{"formula": "LaPtNiAl", "sg": "R3m", "xc": "vdW-DF-cx", "mean density of states in a window of roughly ±0.2 eV centred on E_F [states/eV per atom]": 0.578, "⟨v_F⟩ [10⁵ m/s]": 4.663}
{"formula": "CuPdSbO", "sg": "P4/nmm", "xc": "MS-PBEl", "mean density of states in a window of roughly ±0.2 eV centred on E_F [states/eV per atom]": 0.548}
{"formula": "GaRhIrSc", "sg": "F4̄3m", "xc": "HSE06", "mean density of states in a window of roughly ±0.2 eV centred on E_F [states/eV per atom]": 0.090, "modulus of rigidity (Hill average) [GPa]": 101.2, "isotropic Young's modulus in the Voigt–Reuss–Hill (VRH) scheme [GPa]": 259.3, "elastic stiffness coefficient c11 [GPa]": 312.6, "elastic stiffness coefficient c12 [GPa]": 140.8, "elastic stiffness coefficient c44 [GPa]": 112.8}
{"formula": "Sn₂Au", "sg": "C2/c", "xc": "BLYP", "mean density of states in a window of roughly ±0.2 eV centred on E_F [states/eV per atom]": 0.417}